Simulation summary

GeSn5N8 [Pm] by HSE06@PBE -> calculated band gap 1.4 eV
Sr2HfZrO6 [I4/m], -3% biaxial strain in the (110) plane by DFT (PBE) -> energy relative to the unstrained cell 30.55 meV/atom, mean in-plane stress, positive in tension -12.01 GPa